PBEsol ΔSCF on r2SCAN+rVV10 geometries gives a surface Si atom (bonded to 3 N, and to F of the adsorbate; 0.2 Å below the adsorbate-free surface's top heavy atom; Si-N 1.68 to 1.75 Å, Si-adsorbate F 1.57 Å; one of 3 alike) beside reacted SF6 (split into F2S (on N) and 4 × F (on Si)) on bare (0001) β-Si3N4 (surface coverage 0.67 nm⁻²) (remark: its lab check passed, but had no case like this; the surface is metastable, as it has a lower form; other products may be lower) a core-level Si 2p3/2 binding energy (from the vacuum level of the adsorbate-free surface, calibrated to one measured line) of 107.25 eV and a core-level Si 2p3/2 binding-energy shift (relative to the substrate's own line) of 0.52 eV.

PBEsol ΔSCF on r2SCAN+rVV10 geometries gives a surface Si atom (bonded to H and 3 Si; 2.9 Å below the adsorbate-free surface's top heavy atom) beside reacted HI (split into I (on Si) and H (on Si)) on Si(100)-(2×1), with one OH and one H on each dimer, and every OH on the same side of the row (coverage 0.85 per nm²) (remark: its lab check passed, but had no case like this; the surface is metastable, as it has a lower form; other products may be lower) a core-level Si 2p3/2 binding energy (from the vacuum level of the adsorbate-free surface, calibrated to one measured line) of 103.66 eV and a core-level Si 2p3/2 binding-energy shift (relative to the substrate's own line) of -0.05 eV.

PBEsol ΔSCF on r2SCAN+rVV10 geometries gives a Si atom (bonded to 3 C and N) of intact adsorbed SiMe3(NMe2) on p(2×2) asymmetric-dimer phase of clean Si0.5Ge0.5(100) (surface coverage 0.82 nm⁻²) (remark: its lab check passed, but had no case like this; one random arrangement of the alloy) a core-level Si 2p3/2 binding energy (from the vacuum level of the adsorbate-free surface, calibrated to one measured line) of 106.49 eV and a core-level Si 2p3/2 binding-energy shift (relative to the substrate's own line) of 2.19 eV.